Formula	Case	Method	Remark	PE gain (t = 0.6 fs) [eV]	PE gain (t = 3.6 fs) [eV]	PE gain (t = 6.6 fs) [eV]	PE gain (t = 9.6 fs) [eV]	PE gain (t = 13.3 fs) [eV]	PE gain (t = 16.6 fs) [eV]
pristine Si(100) in the p(2×2) asymmetric-dimer structure	one impact of a neutral 50 eV Ne atom, normal incidence, aimed 0.1 Å from the topmost Si atom, impact parameters 0.10 Å to top-layer Si and 1.82 Å to Si lying 1.4 Å below the top, slab temperature 0 K, depth measured from the topmost host atom (negative above it)	r2SCAN molecular dynamics	the pseudopotentials make the closest collision's repulsion too low; one trajectory, not a mean	0.05	0.30	1.68	7.27	27.76	6.81